Calculated properties

- tetragonal intermetallic TiTaAl$_{6}$ (P4/mmm), (112) surface, slab: large: RPBE adsorption energy of H by RPBE -0.46 eV
- orthorhombic zirconium germanide Zr$_{2}$Ge$_{3}$ (Pmmn), (001) surface: RPBE adsorption energy of H by RPBE 0.10 eV, adsorption energy of OH by RPBE 0.33 eV, adsorption energy of H less that of OH by RPBE -0.23 eV
- orthorhombic nickel platinum silicide Ni$_{2}$PtSi$_{6}$ (Immm), (010) surface: RPBE adsorption energy of H by RPBE 0.01 eV, adsorption energy of CO by RPBE -0.90 eV, adsorption energy of H less that of CO by RPBE 0.91 eV
- orthorhombic ordered NiGe$_{0.5}$Si$_{0.5}$ (Pmn2$_{1}$), (101) surface, slab: large: RPBE adsorption energy of H by RPBE -0.46 eV, adsorption energy of S by RPBE -0.88 eV, adsorption energy of H less that of S by RPBE 0.42 eV
- TiVN (P4/nmm), (001) surface, slab: large: RPBE adsorption energy of H by RPBE 0.33 eV, adsorption energy of S by RPBE 0.27 eV, adsorption energy of H less that of S by RPBE 0.05 eV
- monoclinic palladium gold tantalum nitride PdAu$_{9}$Ta$_{12}$N$_{10}$ (Pm), (001) surface: RPBE adsorption energy of H by RPBE 0.32 eV, adsorption energy of OH by RPBE 1.54 eV, adsorption energy of H less that of OH by RPBE -1.22 eV
- triclinic barium iron nitride Ba$_{3}$Fe$_{3}$N$_{5}$ (P-1), (100) surface: RPBE adsorption energy of H by RPBE -0.17 eV
- alpha-Rh$_{2}$As, (111) surface: RPBE adsorption energy of H by RPBE 0.24 eV
- monoclinic In$_{8}$Ag$_{2}$Sb$_{4}$As$_{3}$Te$_{3}$ (C2), (010) surface, slab: large: RPBE adsorption energy of H by RPBE -0.62 eV, adsorption energy of Cl by RPBE -0.46 eV, adsorption energy of H less that of Cl by RPBE -0.16 eV
- cubic magnesium nickel silicide Mg$_{3}$Ni$_{20}$Si$_{6}$ (Fm-3m), (111) surface: RPBE adsorption energy of H by RPBE -0.45 eV
- hexagonal tantalum gold nitride Ta$_{3}$Au$_{4}$N$_{2}$ (P6$_{3}$/mmc), (0001) surface, slab: large: RPBE adsorption energy of H by RPBE 0.42 eV, adsorption energy of OH by RPBE 1.23 eV, adsorption energy of H less that of OH by RPBE -0.82 eV
- HfTaC2 (R-3m), (10-14) surface: RPBE adsorption energy of H by RPBE 0.18 eV
- D019 SnNi$_{3}$, (0001) surface, slab: large: RPBE adsorption energy of H by RPBE -0.72 eV, adsorption energy of Cl by RPBE -1.02 eV, adsorption energy of H less that of Cl by RPBE 0.31 eV
- rhombohedral cobalt gallium germanide Co$_{4}$GaGe$_{3}$ (R3), (11-20) surface: RPBE adsorption energy of H by RPBE -0.28 eV, adsorption energy of S by RPBE -1.20 eV, adsorption energy of H less that of S by RPBE 0.92 eV
- triclinic Y$_{8}$SiTe$_{7}$Br$_{2}$ (P-1): RPBE (remark: −0.35 eV on another face) adsorption energy of H by RPBE -0.61 eV
- orthorhombic nickel germanide Ni$_{3}$Ge$_{2}$ (Pnma), (210) surface, slab: large: RPBE adsorption energy of H by RPBE -0.01 eV, adsorption energy of Cl by RPBE -0.72 eV, adsorption energy of H less that of Cl by RPBE 0.71 eV
- hexagonal intermetallic NiCu$_{2}$Sn$_{3}$ (P6$_{3}$/mmc), (10-10) surface, slab: large: RPBE adsorption energy of H by RPBE -0.21 eV, adsorption energy of S by RPBE -0.69 eV, adsorption energy of H less that of S by RPBE 0.48 eV
- tetragonal intermetallic Ti$_{2}$ReGa$_{5}$ (P4/mmm), (201) surface: RPBE adsorption energy of H by RPBE -0.42 eV
- 1T-platinum ditelluride, (0001) surface: RPBE adsorption energy of H by RPBE 1.02 eV
- tetragonal BiGa$_{4}$AgRh$_{2}$Ni$_{3}$ (P4/nmm), (001) surface: RPBE adsorption energy of H by RPBE 0.74 eV
- orthorhombic intermetallic Ti$_{4}$AgGa$_{7}$Al$_{4}$ (Pmmm), (001) surface: RPBE adsorption energy of H by RPBE -0.27 eV
- Rh3ZnGeTe (P4/nmm), (001) surface, slab: large: RPBE adsorption energy of H by RPBE 0.23 eV, adsorption energy of OOH by RPBE 4.51 eV, adsorption energy of H less that of OOH by RPBE -4.28 eV
- tetragonal yttrium protactinium arsenide Y$_{4}$Pa$_{3}$As$_{7}$ (I4/mmm), (001) surface, slab: large: RPBE adsorption energy of H by RPBE 0.74 eV, adsorption energy of CO by RPBE -0.40 eV, adsorption energy of H less that of CO by RPBE 1.13 eV
- ScHf6TaGe16 (Cmm2), (011) surface: RPBE adsorption energy of H by RPBE 0.00 eV
- tetragonal titanium osmium oxide Ti$_{5}$Os$_{2}$O$_{2}$ (I4/mmm), (001) surface, slab: large: RPBE adsorption energy of H by RPBE 0.24 eV
- orthorhombic MgNa$_{2}$GeO$_{4}$ (C222$_{1}$), (110) surface: RPBE adsorption energy of H by RPBE 0.85 eV
- monoclinic intermetallic LiRh$_{4}$In$_{5}$ (C2/m), (100) surface: RPBE adsorption energy of H by RPBE -0.43 eV
- Ru9Zn6GeSb8 (Fm-3m): RPBE adsorption energy of H by RPBE -0.72 eV
- tetragonal manganese iron aluminum carbide Mn$_{2}$FeAlC (P4/mmm), (100) surface: RPBE adsorption energy of H by RPBE -0.05 eV
- Pd3Cu2Au10 (Cm), (001) surface, slab: large: RPBE adsorption energy of H by RPBE 0.15 eV, adsorption energy of O by RPBE 1.95 eV, adsorption energy of H less that of O by RPBE -1.79 eV
- cubic nickel gallium silicide NiGaSi (F-43m), (111) surface: RPBE adsorption energy of H by RPBE -0.31 eV
- tetragonal lanthanum iridium silicide LaIr$_{2}$Si (I4$_{1}$/amd), (001) surface: RPBE adsorption energy of H by RPBE -0.27 eV, adsorption energy of CO by RPBE -1.66 eV, adsorption energy of H less that of CO by RPBE 1.39 eV